| Compound | Theory | Remark | Result |
|---|---|---|---|
| substitutional chlorine impurity (Cl_O) in amorphous In-Ga-Zn-O of composition In:Ga:Zn = 1:2:1 | HSE06 (relaxed in HSE06) | a learned potential made the glass; not checked against measurements; the sites that gave a value needn't be typical | SD over sites of the energy of incorporation from ½Cl₂ into an existing oxygen vacancy (charge 0 before, +1 after, Fermi level at the conduction band edge) 0.60 eV; SD over sites of the energy of incorporation from ½Cl₂ into an existing oxygen vacancy (charge +2 before, +1 after, Fermi level at the conduction band edge) 0.55 eV |
| one F atom replacing one O atom in a-In₂O₃ | HISS | a learned potential made the glass; not checked against measurements; the sites that gave a value needn't be typical | SD over sites of the energy of incorporation from ½F₂ into an existing oxygen vacancy (charge 0 before, +1 after, Fermi level at the conduction band edge) 0.37 eV; SD over sites of the energy of incorporation from ½F₂ into an existing oxygen vacancy (charge +2 before, +1 after, Fermi level at the conduction band edge) 0.51 eV |
| one F atom replacing one O atom in a-Ga₂O₃ | r2SCAN | a learned potential made the glass; not checked against measurements | SD over sites of the energy of incorporation from ½F₂ into an existing oxygen vacancy (charge 0 before, +1 after, Fermi level at the conduction band edge) 0.33 eV; SD over sites of the energy of incorporation from ½F₂ into an existing oxygen vacancy (charge +2 before, +1 after, Fermi level at the conduction band edge) 0.59 eV |
| substitutional nitrogen impurity (N_O) in amorphous In-Ga-Zn-O of composition In:Ga:Zn = 1:3:2 | r2SCAN | a learned potential made the glass; not checked against measurements, and a related check on crystals missed | SD over sites of the energy of incorporation from ½N₂ into an existing oxygen vacancy (charge 0 before, -1 after, Fermi level at the conduction band edge) 0.55 eV; SD over sites of the energy of incorporation from ½N₂ into an existing oxygen vacancy (charge +2 before, -1 after, Fermi level at the conduction band edge) 0.61 eV |
| substitutional chlorine impurity (Cl_O) in amorphous In-Ga-Zn-O of composition In:Ga:Zn = 1:1:2 | DD-PBE0 | a learned potential made the glass; not checked against measurements; the sites that gave a value needn't be typical | SD over sites of the energy of incorporation from ½Cl₂ into an existing oxygen vacancy (charge 0 before, +1 after, Fermi level at the conduction band edge) 0.25 eV |
| N-doped amorphous In-Zn-O (one N_O, In:Zn = 1:3) | HSE06 (relaxed in HSE06) | a learned potential made the glass; not checked against measurements, and a related check on crystals missed; the sites that gave a value needn't be typical | SD over sites of the energy of incorporation from ½N₂ into an existing oxygen vacancy (charge 0 before, -1 after, Fermi level at the conduction band edge) 0.58 eV; SD over sites of the energy of incorporation from ½N₂ into an existing oxygen vacancy (charge +2 before, -1 after, Fermi level at the conduction band edge) 0.77 eV |
| F-doped amorphous In-Zn-O (one F_O, In:Zn = 1:1) | DD-PBE0 | a learned potential made the glass; not checked against measurements | SD over sites of the energy of incorporation from ½F₂ into an existing oxygen vacancy (charge +2 before, +1 after, Fermi level at the conduction band edge) 0.33 eV |
| N_O in low-density a-InGaZnO₄ (4.75 g/cm³) | HISS | a learned potential made the glass; not checked against measurements, and a related check on crystals missed | SD over sites of the energy of incorporation from ½N₂ into an existing oxygen vacancy (charge 0 before, -1 after, Fermi level at the conduction band edge) 0.64 eV |
| F-doped amorphous In-Zn-O (one F_O, In:Zn = 2:1) | HISS | a learned potential made the glass; not checked against measurements; the sites that gave a value needn't be typical | SD over sites of the energy of incorporation from ½F₂ into an existing oxygen vacancy (charge 0 before, +1 after, Fermi level at the conduction band edge) 0.69 eV |
| N-doped amorphous In-Zn-O (one N_O, In:Zn = 1:2) | HSE06 (relaxed in HSE06) | a learned potential made the glass; not checked against measurements, and a related check on crystals missed | SD over sites of the energy of incorporation from ½N₂ into an existing oxygen vacancy (charge 0 before, -1 after, Fermi level at the conduction band edge) 0.35 eV; SD over sites of the energy of incorporation from ½N₂ into an existing oxygen vacancy (charge +2 before, -1 after, Fermi level at the conduction band edge) 1.05 eV |
| substitutional chlorine impurity (Cl_O) in amorphous In-Ga-Zn-O of composition In:Ga:Zn = 5:1:3 | HISS | a learned potential made the glass; not checked against measurements; the sites that gave a value needn't be typical | SD over sites of the energy of incorporation from ½Cl₂ into an existing oxygen vacancy (charge 0 before, +1 after, Fermi level at the conduction band edge) 0.56 eV; SD over sites of the energy of incorporation from ½Cl₂ into an existing oxygen vacancy (charge +2 before, +1 after, Fermi level at the conduction band edge) 1.02 eV |
| substitutional fluorine impurity (F_O) in amorphous In-Ga-Zn-O of composition In:Ga:Zn = 5:1:6 | HSE06 (relaxed in HSE06) | a learned potential made the glass; not checked against measurements | SD over sites of the energy of incorporation from ½F₂ into an existing oxygen vacancy (charge 0 before, +1 after, Fermi level at the conduction band edge) 0.48 eV |